Calculated properties

Calculations on the ZrSe2 (0001) [P-3m1]/ZnO (0001)B [P63mc] interface, fit 2 with r²SCAN+rVV10 yield an interfacial work of separation of 0.637 J m-2 and a shortest distance across the interface of 2.37 Å.